First-principles data

At the r²SCAN level, BaLa2Ti3O10 (Cmcm, orthorhombic) shows a frequency of the most intense IR-active phonon of 126 cm^-1, an intensity of the strongest IR band of 2457 km/mol, a sum of IR intensities of 24113 km/mol and an ωLO,max of 880 cm^-1.

At the r²SCAN + spin-orbit coupling level, ordered SnSe0.5S1.5 (Cm, monoclinic) (remark: The undoped crystal's own electrons and holes change the coefficient by 10 μV/K or more up to 10¹⁸ per cm³ at 900 K, and the second set's often at heavier doping and lower temperature too. Those values hang on the gap, and on giving electrons and holes the same relaxation time. r2SCAN usually makes a gap too narrow. HSE06 gives these bands a gap of 1.79 eV) shows an intrinsic thermopower at 900 K with a scattering rate proportional to the density of states of -716 uV/K.